Simulation summary

We ran r²SCAN on r²SCAN+rVV10 geometries on the reaction Si-O + H2O → Si-OH + H-O of one molecule with one Si-O bond in La2Si2O7 glass (for a representative 1.59 Å bond between the Si under attack (bound to 4 O) and the leaving-group O (bound to 1 Si and 2 La, at 95° and 119° to the bond)) (remark: the same calculation in r2SCAN+rVV10 missed its lab check on reaction energies; a learned potential made the glass; other bonds change too; the search is unsure in glasses with a metal; the attacked bond doesn't fully break) and found that its ΔE_r with respect to the isolated gas molecule and the empty glass host (exothermic if < 0) is 0.86 eV.
When oxygen interstitial close to the SiO2/Si3N4 interface (1.9 Å into the amorphous SiO2 from interface 1, bonded to 2 Si at charge +2, bonded to 2 Si at charge -2, Fermi level at the VBM of amorphous Si3N4, against O2 molecules) is calculated with HISS (remark: one site in one model; includes a wider rearrangement of the stack; the defect moves or rebonds away from this site; not converged with the cell's size; not checked against measurements), the E_f (q = +2) is -3.09 eV and the E_f (q = +1) is -2.48 eV.
We ran rev-vdW-DF2 on CH3C(C)NC(CH3)NC(CH2)CH2* → CH3C(N)NC(CH2)CH2* + CH3CC* on Cu(111) and found that its carbon-nitrogen distance in the activated complex (bond being broken) is 2.12 Å, its imaginary frequency of the transition state (magnitude, rigid slab) is 277 cm-1, its net atomic Bader charges summed over the adsorbate in the transition state is -1.40 e and its ΔZPE‡ (forward) is -0.08 eV.
We ran r²SCAN+rVV10 on Nb adatom on a free-standing h-BN monolayer with a 21.8° 5-7 grain boundary with B-B bonds (at the saddle point for penetration through the sheet) and found that its height relative to the layer mid-plane (negative below) is 0.21 Å, its net Bader charge of Nb is 1.38 e, its Hirshfeld-partitioned spin magnetization on Nb is 0.82 μ_B, its total magnetisation is 1 μ_B, its nearest-neighbour Nb–N distance is 1.97 Å and its nearest-neighbour Nb–B distance is 2.04 Å.
We ran LAK on C54 titanium digermanide in Fddd (r2SCAN-optimized geometry with lattice parameters a < b < c) and found that its ballistic conductance per unit area across the (111) plane is 0.546 ×10¹⁵ S/m².
When a single Sr atom on freestanding graphene with a double vacancy is calculated with rev-vdW-DF2 on r²SCAN+rVV10 geometries (remark: not checked against measurements; assumes that the spin changes freely), the penetration barrier through the sheet from the landing site is 4.62 eV.
When the gas-phase reaction SiH3(NHiPr) → SiH3(NH2) + propene is calculated with ωB97M(2)//PBE0-D3(BJ) (remark: not checked against measurements), the enthalpy change of the reaction at 298 K is 68.4 kJ/mol.
We ran HSE06 on r²SCAN+rVV10 geometries on aluminum-doped tetragonal ZrO2 (space group P42/nmc) with Al on 18.8% of its cation sites and compensating vacancies on 4.69% of its O sites (fully relaxed, single Zr26Al6O61 SQS) (remark: not checked against measurements; the tetragonal cell is distorted, and is tetragonal only on average) and found that its calculated E_g (counting any defect levels) is 5.21 eV.